{"compound": "CrFeTe2", "space_group": "P3m1", "method": "PET-OMat-S (machine-learned potential)", "elastic constant C44 [GPa]": 30.73}
{"compound": "SnPbGe2 (11-20) surface", "space_group": "P3m1", "system": "thickness t = 6.7 Å", "method": "PBE+D3(BJ)", "density of states within about 0.2 eV of the Fermi level [states/eV per atom]": 0.498}
{"compound": "YInN2", "space_group": "P4/mmm", "system": "neutral N vacancy (next to 4 In and 2 Y), cell size N_atoms = 32", "method": "PBEsol", "mean outward shift of the defect site's first shell of neighbours [Å]": 0.048, "largest shift of a host atom [Å]": 0.084}
{"compound": "GeSiO4 (001) surface", "space_group": "C2", "system": "thickness t = 12.7 Å", "method": "PBEsol", "calculated band gap [eV]": 2.9}
{"compound": "δ-iron selenide", "system": "Sb-for-Se substitution, 1/16 substitution", "method": "LAK", "density of states within about 0.4 eV of the Fermi level [states/eV per atom]": 0.822, "spin polarisation near the Fermi level [%]": -41.71, "net spin moment of the cell [μB]": 51.63, "largest spin moment on one atom [μB]": 3.230}
{"compound": "InAlAsSb", "space_group": "Pmm2", "system": "neutral Sb-on-Al antisite, 32-atom cell, from the pure elements", "method": "PET-OMat-S+D3(BJ) (machine-learned potential)", "formation energy [eV]": 1.5}
{"compound": "hcp palladium (0001) surface", "space_group": "P6_3/mmc", "system": "thickness t = 6.8 Å", "method": "PBEsol", "mean distance to the nearest neighbour [Å]": 2.725, "distance between the film's outermost nuclei [Å]": 4.532, "shortest distance between two atoms [Å]": 2.725}
{"compound": "HfSiO4", "space_group": "Cmmm", "system": "(010) surface, 6.6 Å film", "method": "r2SCAN", "electron affinity [eV]": 4.9}
{"compound": "PbCdSeTe (11-20) surface", "space_group": "R3m", "system": "thickness t = 4.4 Å", "method": "HSE06@PBE", "electron affinity [eV]": 3.0}
{"compound": "AuCu4 (10-11) surface", "space_group": "R-3m", "system": "thickness t = 6.9 Å", "method": "LDA", "work function [eV]": 5.0}
{"compound": "TiMoS2Se2", "space_group": "P3m1", "method": "GFN1-xTB (tight binding)", "remark": "doubtful: it relaxed to a cell whose proportions differ from the given one's by over 8%", "density of states within about 0.4 eV of the Fermi level [states/eV per atom]": 0.523}
{"compound": "VSnSe4", "space_group": "P2/m", "system": "sheet, 2 layers", "method": "PBE", "calculated band gap [eV]": 0.0}